{"compound": "unsupported (100) nanosheet comprising 6 cationic layers of m-ZrO₂ (P21/c)", "system": "surface cell: 1 × 2, adsorbates: none", "method": "r2SCAN+rVV10", "remark": "not checked against measurements", "mean bond length of O bound to 2 cations (at the surface) [Å]": 1.98, "mean Bader charge of O bound to 2 cations (at the surface) [e]": -1.21, "mean bond length of O bound to 4 cations (at the surface) [Å]": 2.25, "mean Bader charge of O bound to 4 cations (at the surface) [e]": -1.39}
{"compound": "freestanding (100)-oriented Hf₀.₅Zr₀.₅O₂ thin film 5 cation layers thick, cut from the ferroelectric orthorhombic Pca2_1 phase", "system": "polarization along the c axis, alternating Hf/Zr layers, bare surfaces", "method": "r2SCAN+rVV10", "remark": "not checked against measurements", "mean bond length of O bound to 2 cations (at the polarization's negative face) [Å]": 2.02, "mean Bader charge of O bound to 2 cations (at the polarization's negative face) [e]": -1.27, "mean bond length of O bound to 3 cations (at the polarization's negative face) [Å]": 2.08, "mean Bader charge of O bound to 3 cations (at the polarization's negative face) [e]": -1.31, "mean bond length of O bound to 4 cations (at the polarization's negative face) [Å]": 2.23, "mean Bader charge of O bound to 4 cations (at the polarization's negative face) [e]": -1.35}
{"compound": "(111)-cut slab of r-phase (R3) HfO₂ with 8 cationic layers and vacuum on both sides", "system": "bare slab, face polarity assigned from the unrelaxed cut, indices in the 5.1 × 5.1 × 5.1 Å basis", "method": "r2SCAN+rVV10", "remark": "not checked against measurements; the film left that phase as it relaxed, and what it became depends on the search", "mean bond length of O bound to 2 cations (at the polarization's positive face) [Å]": 2.01, "mean Bader charge of O bound to 2 cations (at the polarization's positive face) [e]": -1.29, "mean bond length of O bound to 3 cations (at the polarization's positive face) [Å]": 2.15, "mean Bader charge of O bound to 3 cations (at the polarization's positive face) [e]": -1.34, "mean bond length of O bound to 4 cations (at the polarization's positive face) [Å]": 2.16, "mean Bader charge of O bound to 4 cations (at the polarization's positive face) [e]": -1.34}
{"compound": "a free-standing (001) film of 5 cation layers cut from α-PbO2-type (Pbcn) TiO2", "system": "indexed on a 4.5 × 5.5 × 4.9 Å cell, bare", "method": "r2SCAN+rVV10", "remark": "not checked against measurements", "mean bond length of O bound to 2 cations (at the surface) [Å]": 1.84, "mean Bader charge of O bound to 2 cations (at the surface) [e]": -1.09, "mean bond length of O bound to 3 cations (at the surface) [Å]": 2.02, "mean Bader charge of O bound to 3 cations (at the surface) [e]": -1.22}
{"compound": "free-standing SnO₂(101) thin film (rutile, P42/mnm, 10 cation layers)", "system": "adsorbate-free", "method": "r2SCAN+rVV10", "remark": "not checked against measurements", "mean bond length of O bound to 2 cations (at the surface) [Å]": 1.99, "mean Bader charge of O bound to 2 cations (at the surface) [e]": -1.20, "mean bond length of O bound to 3 cations (at the surface) [Å]": 2.13, "mean Bader charge of O bound to 3 cations (at the surface) [e]": -1.26}